[r2SCAN+D3(BJ)] HfSe3 (P2_1/m, No. 11), -2% biaxial strain in the (001) plane: strong-absorption onset (α = 10 μm⁻¹) = 1.593 eV, power reflection coefficient at 589 nm = 34.17 %, refractive index at a wavelength of 589 nm = 3.470, k at 589 nm = 1.051, refractive index at a wavelength of 193 nm = 1.952, k at 193 nm = 2.251
[SOGGA11-X] KNaLiCu3P2 (R3m, No. 160): strong-absorption onset (α = 10 μm⁻¹) = 2.898 eV, refractive index at a wavelength of 589 nm = 2.895, refractive index at a wavelength of 193 nm = 2.246, k at 193 nm = 1.951
[DFT-PBEsol] ordered KLi2Sb0.5As0.5 (Pmm2, No. 25), +1.5% biaxial strain in the (001) plane: strong-absorption onset (α = 10 μm⁻¹) = 2.095 eV, power reflection coefficient at 589 nm = 32.56 %, refractive index at a wavelength of 589 nm = 3.588, k at 589 nm = 0.483, refractive index at a wavelength of 193 nm = 0.765, k at 193 nm = 1.442
[hybrid DFT (HSE06)] SrPbMgH6 (P3m1), +1.2% shear strain between [0001] and [1-100]: strong-absorption onset (α = 10 μm⁻¹) = 3.622 eV, power reflection coefficient at 589 nm = 19.80 %, refractive index at a wavelength of 589 nm = 2.603, k at 589 nm = 0.000, refractive index at a wavelength of 193 nm = 1.564, k at 193 nm = 1.754
[DD-RSH-CAM] 2H-WSe2, +1.12% shear strain between [1-100] and [11-20]: strong-absorption onset (α = 10 μm⁻¹) = 2.122 eV, power reflection coefficient at 589 nm = 38.58 %, refractive index at a wavelength of 589 nm = 4.232, k at 589 nm = 0.433, refractive index at a wavelength of 193 nm = 2.285, k at 193 nm = 2.732 [expt.: unstrained WSe2 (P63/mmc): refractive index 4.5]
[hybrid DFT (HSE06)] K2NaYCl6 (R-3, No. 148), -1.5% biaxial strain in the (0001) plane: strong-absorption onset (α = 10 μm⁻¹) = 6.965 eV, power reflection coefficient at 589 nm = 5.684 %, refractive index at a wavelength of 589 nm = 1.626, k at 589 nm = 0.000, refractive index at a wavelength of 193 nm = 2.000, k at 193 nm = 0.000
[DFT (r2SCAN)] CdSe (I-43m, No. 217): strong-absorption onset (α = 10 μm⁻¹) = 2.697 eV, power reflection coefficient at 589 nm = 19.09 %, refractive index at a wavelength of 589 nm = 2.521, k at 589 nm = 0.257, refractive index at a wavelength of 193 nm = 1.494, k at 193 nm = 1.149 [expt.: CdSe (P63mc): refractive index 2.49]
[WC] Sr3PSb (Pmmn, No. 59): strong-absorption onset (α = 10 μm⁻¹) = 1.617 eV, power reflection coefficient at 589 nm = 39.87 %, refractive index at a wavelength of 589 nm = 3.738, k at 589 nm = 1.555, refractive index at a wavelength of 193 nm = 1.137, k at 193 nm = 1.660
[hybrid DFT (HSE06)] Si2PN3 (P21), on the lattice of Ge2PN3: strong-absorption onset (α = 10 μm⁻¹) = 3.427 eV, power reflection coefficient at 589 nm = 21.55 %, refractive index at a wavelength of 589 nm = 2.733, k at 589 nm = 0.000, refractive index at a wavelength of 193 nm = 2.536, k at 193 nm = 1.653
[DFT-PBEsol] Lu3FeO6 (Cmc2_1, No. 36), on the lattice of La3FeO6 (remark: doubtful: a control may not isolate what it is meant to, or may not be quite as described): strong-absorption onset (α = 10 μm⁻¹) = 2.835 eV
[hybrid DFT (HSE06)] ordered Tl2Cd0.5Hg0.5SiS4 (P-42m, No. 111): strong-absorption onset (α = 10 μm⁻¹) = 2.716 eV, power reflection coefficient at 589 nm = 24.00 %, refractive index at a wavelength of 589 nm = 2.921, refractive index at a wavelength of 193 nm = 2.147, k at 193 nm = 2.032
[CAM-B3LYP] B6As5Sb (Pm): strong-absorption onset (α = 10 μm⁻¹) = 6.527 eV, power reflection coefficient at 589 nm = 19.57 %, refractive index at a wavelength of 589 nm = 2.587, k at 589 nm = 0.000, refractive index at a wavelength of 193 nm = 3.613, k at 193 nm = 0.097
[DD-r2SCANH] Na2CdSiSe4 (I-42m, No. 121): strong-absorption onset (α = 10 μm⁻¹) = 4.000 eV, power reflection coefficient at 589 nm = 13.90 %, refractive index at a wavelength of 589 nm = 2.189, k at 589 nm = 0.000, refractive index at a wavelength of 193 nm = 2.158, k at 193 nm = 1.156
[DFT (r2SCAN)] Mg2InSbO6 (R3, No. 146), -1% uniaxial strain along [0001]: strong-absorption onset (α = 10 μm⁻¹) = 4.173 eV, power reflection coefficient at 589 nm = 10.30 %, refractive index at a wavelength of 589 nm = 1.945, k at 589 nm = 0.000, refractive index at a wavelength of 193 nm = 2.088, k at 193 nm = 0.472
[hybrid DFT (HSE06)] 3R beta-CuCNS: strong-absorption onset (α = 10 μm⁻¹) = 4.421 eV, power reflection coefficient at 589 nm = 14.30 %, refractive index at a wavelength of 589 nm = 2.216, k at 589 nm = 0.000, refractive index at a wavelength of 193 nm = 1.667, k at 193 nm = 1.203
[hybrid DFT (HSE06)] ordered Rb2Na0.5Li0.5BP2 (Cm, No. 8), on the lattice of K4NaLiB2P4: strong-absorption onset (α = 10 μm⁻¹) = 2.939 eV, power reflection coefficient at 589 nm = 18.11 %, refractive index at a wavelength of 589 nm = 2.482, k at 589 nm = 0.000, refractive index at a wavelength of 193 nm = 1.687, k at 193 nm = 1.116
[hybrid DFT (HSE06)] tetragonal SrSnO3: strong-absorption onset (α = 10 μm⁻¹) = 5.242 eV, power reflection coefficient at 589 nm = 9.478 %, refractive index at a wavelength of 589 nm = 1.890, k at 589 nm = 0.000, refractive index at a wavelength of 193 nm = 2.089, k at 193 nm = 0.236
[DD-PBE0] NaLiTiTeO6 (R3, No. 146): strong-absorption onset (α = 10 μm⁻¹) = 6.176 eV, power reflection coefficient at 589 nm = 8.646 %, refractive index at a wavelength of 589 nm = 1.833, k at 589 nm = 0.000, refractive index at a wavelength of 193 nm = 2.581, k at 193 nm = 0.439
[DFT (r2SCAN)] Ba2SnO2S2 (P2_1/m, No. 11): strong-absorption onset (α = 10 μm⁻¹) = 3.730 eV, power reflection coefficient at 589 nm = 14.82 %, refractive index at a wavelength of 589 nm = 2.252, k at 589 nm = 0.000, refractive index at a wavelength of 193 nm = 2.226, k at 193 nm = 1.469
[HSE12s] HfPtS3Te (P3m1, No. 156), +4.5% uniaxial strain along [0001], other dimensions held: strong-absorption onset (α = 10 μm⁻¹) = 1.917 eV, refractive index at a wavelength of 193 nm = 2.763, k at 193 nm = 1.755
[DFT (r2SCAN)] Cu3AgZn2Si2Te8 (C2, No. 5), +1% biaxial strain in the (010) plane: strong-absorption onset (α = 10 μm⁻¹) = 1.458 eV, power reflection coefficient at 589 nm = 29.62 %, refractive index at a wavelength of 589 nm = 3.222, k at 589 nm = 0.697, refractive index at a wavelength of 193 nm = 1.708, k at 193 nm = 2.155
[DFT-PBEsol] ordered Zn0.25Cd0.5Hg0.25S (I-42m, No. 121): strong-absorption onset (α = 10 μm⁻¹) = 2.390 eV, power reflection coefficient at 589 nm = 24.22 %, refractive index at a wavelength of 589 nm = 2.884, k at 589 nm = 0.373, refractive index at a wavelength of 193 nm = 2.043, k at 193 nm = 1.789
[hybrid DFT (HSE06)] Na2PbSiSe4 (I-42m, No. 121): strong-absorption onset (α = 10 μm⁻¹) = 2.363 eV, refractive index at a wavelength of 589 nm = 2.798, refractive index at a wavelength of 193 nm = 1.763, k at 193 nm = 1.446
[DFT-PBEsol] Ba2MgSeO6 (Fm-3m, No. 225), +1.2% biaxial strain in the (001) plane: strong-absorption onset (α = 10 μm⁻¹) = 5.442 eV, power reflection coefficient at 589 nm = 14.66 %, refractive index at a wavelength of 589 nm = 2.216, k at 589 nm = 0.212, refractive index at a wavelength of 193 nm = 2.465, k at 193 nm = 0.426
[hybrid DFT (HSE06)] Cu2SiSe3 (Cc, No. 9), +4.5% biaxial strain in the (100) plane: strong-absorption onset (α = 10 μm⁻¹) = 1.569 eV, power reflection coefficient at 589 nm = 30.11 %, refractive index at a wavelength of 589 nm = 3.164, k at 589 nm = 0.877, refractive index at a wavelength of 193 nm = 2.509, k at 193 nm = 1.438
[r2SCAN+D3(BJ)] WSBr4 (P-1, No. 2), on the lattice of WSCl4: strong-absorption onset (α = 10 μm⁻¹) = 1.580 eV, power reflection coefficient at 589 nm = 31.66 %, refractive index at a wavelength of 589 nm = 3.073, k at 589 nm = 1.183, refractive index at a wavelength of 193 nm = 1.864, k at 193 nm = 1.021
[DFT-PBEsol] Rb2SnH5F (I4mm, No. 107), +1.5% uniaxial strain along [100]: strong-absorption onset (α = 10 μm⁻¹) = 4.366 eV, power reflection coefficient at 589 nm = 9.578 %, refractive index at a wavelength of 589 nm = 1.896, k at 589 nm = 0.000, refractive index at a wavelength of 193 nm = 1.914, k at 193 nm = 1.310
[hybrid DFT (HSE06)] ZnO2 (Pa-3), +1% uniaxial strain along [110]: strong-absorption onset (α = 10 μm⁻¹) = 4.773 eV, power reflection coefficient at 589 nm = 8.929 %, refractive index at a wavelength of 589 nm = 1.852, k at 589 nm = 0.000, refractive index at a wavelength of 193 nm = 2.017, k at 193 nm = 0.247
[mBJ] Sn3P4 (P-43m, No. 215), -0.8% biaxial strain in the (111) plane: strong-absorption onset (α = 10 μm⁻¹) = 1.931 eV, power reflection coefficient at 589 nm = 39.12 %, refractive index at a wavelength of 589 nm = 4.220, k at 589 nm = 0.693, refractive index at a wavelength of 193 nm = 1.327, k at 193 nm = 2.556
[M06-HF] CuGaOS (P21/c): strong-absorption onset (α = 10 μm⁻¹) = 7.756 eV, power reflection coefficient at 589 nm = 8.314 %, refractive index at a wavelength of 589 nm = 1.810, k at 589 nm = 0.000, refractive index at a wavelength of 193 nm = 2.007, k at 193 nm = 0.000
[mBJ] Y5Ga3N8 (C222, No. 21): strong-absorption onset (α = 10 μm⁻¹) = 2.978 eV, power reflection coefficient at 589 nm = 24.15 %, refractive index at a wavelength of 589 nm = 2.933, k at 589 nm = 0.016, refractive index at a wavelength of 193 nm = 2.527, k at 193 nm = 1.297
[GW (G0W0@r2SCAN)] LiBa4Bi3O12 (Im-3m, No. 229), on the lattice of LiBa4Ta3O12: strong-absorption onset (α = 10 μm⁻¹) = 3.951 eV, power reflection coefficient at 589 nm = 13.62 %, refractive index at a wavelength of 589 nm = 2.170, k at 589 nm = 0.000, refractive index at a wavelength of 193 nm = 2.163, k at 193 nm = 0.457